DFT results

We ran MACE-MPA-0 (machine-learned potential) on AuAlTe2 (space group No. 164) and found that its ΔH_f is -0.13 eV atom⁻¹.
We ran LAK on Ta2MoN3 (space group No. 174) (remark: doubtful: it includes the strain energy of another functional's geometry) and found that its ΔH_f is -0.89 eV atom⁻¹.
When Ir3NiO6 (space group Cmmm) is calculated with PBE+U, the ΔH_f is -1.04 eV atom⁻¹.
We ran rev-vdW-DF2 on Hf4WSi5 (space group R-3m) (remark: doubtful: it includes the strain energy of another functional's geometry) and found that its ΔH_f is -0.37 eV atom⁻¹.
When Pt3Pd2Ge2Si3 (space group Cmmm) is calculated with PBEsol, the ΔH_f is -0.28 eV atom⁻¹.
We ran r2SCAN on Ge5Si7 (space group P3m1) and found that its ΔH_f is 0.03 eV atom⁻¹.
When magnesium silicon arsenide (space group No. 166) is calculated with PW91 (remark: doubtful: it includes the strain energy of another functional's geometry), the ΔH_f is -0.12 eV atom⁻¹.
When GeSi7C8 (space group No. 6) is calculated with PBEsol, the ΔH_f is -0.19 eV atom⁻¹.